At the DFT (r2SCAN) level, Y3Mg2Cu3 in P63/mcm (remark: the magnetic order is undecided) shows a maximum local magnetic moment of 0.03 μB, a volume magnetization μ0M of 0.02 T and a magnitude of the spin polarisation of the Fermi-level density of states of 2 %.

At the hybrid DFT (HSE06) level, Aurivillius-phase PbBi2Nb2O9 in Cmc21, No. 36 shows a calculated bandgap of 3.67 eV. In experiments on PbBi2Nb2O9 (Cmc21), the optical gap is 2.88 eV.

At the DFT (r2SCAN) level, V2OF5 in P1, No. 1 shows a shear modulus μ of 44 GPa and a Young's modulus (Y) of 88 GPa.

At the r2SCAN's bands fitted to HSE06's (with spin-orbit coupling) level, LiGaTeS in I212121, No. 24 shows an electronic band gap used (HSE06 hybrid functional, spin-orbit effects included) of 2.84 eV.